Mn3As2 (Pn-3m) was studied in DFT-r2SCAN, where its hole effective mass in the heaviest direction equals 1.34 m0, its energy separation between the highest and second-highest valence bands at the VBM k-point equals 0.39 eV, its minimum CB to CB+1 separation ΔE_min around the CBM equals 0.41 eV and its closest approach in energy of the top valence band to the next lower band around the VBM equals 0.00 eV.
Within r²SCAN+rVV10, S4 Sn3 Sr1 (R3m, No. 160) is found to have a hole effective mass in the heaviest direction of 0.36 m0, an energy separation between the highest and second-highest valence bands at the VBM k-point of 0.00 eV, a minimum CB to CB+1 separation ΔE_min around the CBM of 0.11 eV, a closest approach in energy of the top valence band to the next lower band around the VBM of 0.00 eV and a heavier-carrier mean m* of 0.65 m0.
As1 Cs1 Hg2 I2 (P-4m2, No. 115) was studied in r²SCAN+rVV10, where its hole effective mass in the heaviest direction equals 1.14 m0, its energy separation between the highest and second-highest valence bands at the VBM k-point equals 0.49 eV, its minimum CB to CB+1 separation ΔE_min around the CBM equals 1.64 eV, its closest approach in energy of the top valence band to the next lower band around the VBM equals 0.04 eV, its abs(Ec↑ − Ec↓) equals 0.00 eV and its magnitude of the exchange splitting of the valence band edge equals 0.00 eV.
Ag1 S1 Tl1 (Pnma, No. 62) was studied in r²SCAN+rVV10, where its hole effective mass in the heaviest direction equals 1.08 m0, its energy separation between the highest and second-highest valence bands at the VBM k-point equals 0.10 eV, its minimum CB to CB+1 separation ΔE_min around the CBM equals 0.34 eV, its closest approach in energy of the top valence band to the next lower band around the VBM equals 0.02 eV and its heavier-carrier mean m* equals 0.79 m0.
Within DFT-r2SCAN, Cd2 S4 Si1 (I-42m, No. 121) is found to have a hole effective mass in the heaviest direction of 1.09 m0, an energy separation between the highest and second-highest valence bands at the VBM k-point of 0.65 eV, a smallest vertical energy difference between the electron band and the next band near the CB edge of 1.56 eV and a closest approach in energy of the top valence band to the next lower band around the VBM of 0.48 eV.
SrAgP (P63/mmc) was studied in r²SCAN+rVV10, where its hole effective mass in the heaviest direction equals 0.908 m0, its energy separation between the highest and second-highest valence bands at the VBM k-point equals 0.00 eV and its limited electron DOS mass equals 2.14 m0.
Li1 P1 Se2 (Cc, No. 9) was studied in DFT-r2SCAN, where its hole effective mass in the heaviest direction equals 1.10 m0, its energy separation between the highest and second-highest valence bands at the VBM k-point equals 0.39 eV, its minimum CB to CB+1 separation ΔE_min around the CBM equals 1.63 eV, its closest approach in energy of the top valence band to the next lower band around the VBM equals 0.21 eV and its heavier-carrier mean m* equals 0.82 m0.
Within r²SCAN+rVV10, CaIn2As2 (P63/mmc) is found to have a hole effective mass in the heaviest direction of 0.694 m0, an energy separation between the highest and second-highest valence bands at the VBM k-point of 0.95 eV, a heavier-carrier mean m* of 0.13 m0 and a contrast between electron and hole directions of 4.7.
Within DFT-r2SCAN, Ge1 Pb1 S4 Sn2 (R3m, No. 160) is found to have a hole effective mass in the heaviest direction of 0.25 m0, an energy separation between the highest and second-highest valence bands at the VBM k-point of 2.07 eV, a minimum CB to CB+1 separation ΔE_min around the CBM of 1.05 eV, a closest approach in energy of the top valence band to the next lower band around the VBM of 1.76 eV and a largest effective mass of either carrier type along any direction of 0.30 m0.
Within r²SCAN+rVV10, CsSnBr3 (R-3c) is found to have a hole effective mass in the heaviest direction of 0.09 m0, an energy separation between the highest and second-highest valence bands at the VBM k-point of 2.87 eV, a minimum CB to CB+1 separation ΔE_min around the CBM of 0.00 eV, a closest approach in energy of the top valence band to the next lower band around the VBM of 2.76 eV and a largest effective mass of either carrier type along any direction of 0.33 m0.
Cd1 O6 Pt3 (Cmmm, No. 65) was studied in a calculation of effective masses (r²SCAN on HSE06's structure, without spin-orbit coupling) (remark: or more), where its hole effective mass in the heaviest direction equals 50 m0.
Na3 S3 Sb1 (P2_13, No. 198) was studied in DFT-r2SCAN, where its hole effective mass in the heaviest direction equals 6.45 m0, its energy separation between the highest and second-highest valence bands at the VBM k-point equals 0.04 eV, its minimum CB to CB+1 separation ΔE_min around the CBM equals 0.00 eV, its closest approach in energy of the top valence band to the next lower band around the VBM equals 0.00 eV, its abs(Ec↑ − Ec↓) equals 0.00 eV and its magnitude of the exchange splitting of the valence band edge equals 0.00 eV.